Calculated properties

Within r2SCAN, an O atom (bonded to 1 In, 1 Ga and 1 Zn; 3.76 Å from the defect) at interstitial H (charge -1; as H on metal; nearest metals In at 1.9 Å, In at 2.0 Å, Zn at 3.3 Å, Zn at 3.3 Å and Ga at 3.3 Å) in amorphous InGaZnO4 (remark: such values missed their lab check; a learned potential made the glass; usually not the lowest form at this charge) is found to have a ¹⁷O quadrupolar coupling constant C_Q of 6.07 MHz and a quadrupolar asymmetry parameter η_Q of 0.62.